Simulation summary

We ran r2SCAN molecular dynamics on a recoiling O atom in InGaZnO4 (layered, Ga/Zn-ordered structure, axes b < a < c, bonded to 2 Ga and 2 Zn, 182-atom cell at 0 K, kicked along [0.54 1 0.46], 52° from pointing at a bonded neighbour, on a line that passes 1.1 Å from the In atom 4.6 Å ahead, one trajectory after a recoil of 14.3 eV) (remark: may be off, as a trajectory didn't conserve energy well) and found that its minimum In–In distance reached in the cell is 3.12 angstrom, its minimum In–O distance reached in the cell is 1.80 angstrom, its minimum In–Zn distance reached in the cell is 3.33 angstrom, its minimum O–O distance reached in the cell is 1.36 angstrom, its minimum O–Zn distance reached in the cell is 1.73 angstrom and its minimum Zn–Zn distance reached in the cell is 2.63 angstrom.

When the reaction AlH3(N(CH3)3)* → AlH2(N(CH3)3)* + H* on Al-terminated Al3Ti(110) precovered with 7.1 Br per nm² (slab area 1.4 × 10⁻¹⁴ cm² per cell) is calculated with harmonic transition-state theory on optB88-vdW//rev-vdW-DF2 (remark: the same calculation in rev-vdW-DF2 missed its lab check on clean surfaces' barriers; the surface itself rearranges; an adsorbed state may be short-lived; the layer has a lower arrangement that the search missed; the layer rearranges into a higher form than its reference, and a lower one may exist; the search may have missed a lower arrangement of the layer; may include a further rebuilding of the surface; may be too fast, as any rise to the separated fragments isn't counted), the log10(kf/s⁻¹) at 200 °C is 6.3, the log10(kf/s⁻¹) at 300 °C is 7.5 and the log10(kf/s⁻¹) at 400 °C is 8.3.